Formula & Symmetry & Theory & Remark & Atomic volume [Å3/atom] \\
\hline
Al$_{6}$CuAuLa$_{2}$ & P4mm & DFT-PBEsol & - & 19.8 \\
half-Heusler TiCoSb & F-43m & DFT-r2SCAN & - & 16.7 \\
TiMo & Cmmm & EAM (force field) & doubtful: it relaxed to a cell whose proportions differ from the given one's by over 8% & 16.5 \\
cubic AlP & - & PBE+D3(BJ) & - & 20.3 \\